Calculated properties

Formula, Symmetry, Method, Result
rhombohedral CeAg3Cl8, R-3m, r2SCAN+rVV10, mean Bader basin volume (Ag) 18.2 Å³; mean Bader basin volume (Ce) 17.5 Å³; mean Bader basin volume (Cl) 28.6 Å³
monoclinic Co3Ni2Pt2, C2/m, r²SCAN, "sizes of spin moments (with spin-orbit coupling, Co) 2.06 μB; sizes of spin moments (with spin-orbit coupling, Ni) 0.80 μB; sizes of spin moments (with spin-orbit coupling, Pt) 0.37 μB; net spin moment (with spin-orbit coupling) 7.97 μB per formula unit"
orthorhombic CaMg2Zn, Cmcm, r²SCAN, field gradient Vzz (Ca) -0.94 ×10²¹ V/m²; field gradient's asymmetry (Ca) 0.92; quadrupole coupling size (Ca) 0.927 MHz; highest NQR line (Ca) 0.180 MHz; field gradient Vzz (Zn) 3.94 ×10²¹ V/m²; field gradient's asymmetry (Zn) 0.46
TlCoCl3, Pbca, r2SCAN+U, elastic constant (C44) 10.3 GPa; elastic constant (C55) 3.4 GPa; elastic constant (C66) 4.0 GPa